Calculated properties

## W5Si3 (I4/mcm), (110) top surface, current along [001], single crystal with fully diffuse surfaces
r2SCAN + a Boltzmann size-effect model results
remark: not checked against measurements; its bulk resistivity comes from a calculation that missed its lab check
resistivity of a 5 nm wide square wire at 295 K: 84.5 μΩ·cm
resistivity of a 10 nm wide square wire at 295 K: 68.7 μΩ·cm
resistivity of a 20 nm wide square wire at 295 K: 61.1 μΩ·cm

## CaAg (Cmcm, no. 63), no grain boundaries, completely diffuse surface scattering, orientation average
r2SCAN + a Boltzmann size-effect model results
remark: not checked against measurements; its bulk resistivity comes from a calculation that missed its lab check
resistivity of a 5 nm wide square wire at 295 K: 42.7 μΩ·cm
resistivity of a 10 nm wide square wire at 295 K: 27.4 μΩ·cm
resistivity of a 20 nm wide square wire at 295 K: 19.5 μΩ·cm
resistivity of a 50 nm wide square wire at 295 K: 14.7 μΩ·cm